Computed values

r2SCAN predicts that the intrinsic stacking fault on (111) in a random diamond-cubic Si0.167Ge0.833 alloy (without segregation) (remark: this method missed its lab check) has a stacking fault energy of 72.0 mJ/m².
PBEsol on r2SCAN geometries predicts that the antiphase boundary with (111) as its boundary plane in intermetallic Al3Sc in Pm-3m, no. 221 (displacement vector 1/2[1-10]) (remark: the same calculation in r2SCAN missed its lab check) has a fault energy per unit area of 560 mJ/m².
r2SCAN predicts that the I_2 stacking fault on (0001) in Hf in P63/mmc, no. 194 (ε_zz = +3% (z ∥ plane normal), enthalpy at the corresponding fixed σ_zz) (remark: not checked against measurements) has a fault energy per unit area of 283 mJ/m².
r2SCAN predicts that the I_2 stacking fault on (0001) in Ru in P63/mmc, no. 194 (ε_⊥ = −3% (tension positive), energies as enthalpies at the resulting constant normal stress) (remark: not checked against measurements) has a fault energy per unit area of 835 mJ/m².